Calculated properties

compound; symmetry; functional; result
AgInAs2O7; C2/c; r2SCAN shifted to the HSE06 gap; "principal refractive index at 589 nm (axis nearly normal to the ab plane) 1.82; 589 nm refractive index along an indicatrix axis inclined at 8° to a 1.85; b-axis refractive index at 589 nm 1.86"
SiNCl; Pca21; r2SCAN+rVV10 shifted to the HSE06 gap; "refractive index along the a axis at 589 nm 1.75; b-axis refractive index at 589 nm 1.85; index of refraction along c at a wavelength of 589 nm 1.76"
RbCr3S3; P63/m; r2SCAN shifted to the HSE06 gap; "refractive index at 589 nm (E ⊥ c) 2.57; index of refraction along c at a wavelength of 589 nm 4.47"
Ca3BiP; Pmmn; r2SCAN+rVV10 shifted to the HSE06 gap; "refractive index along the a axis at 589 nm 3.73; b-axis refractive index at 589 nm 3.75; index of refraction along c at a wavelength of 589 nm 4.39"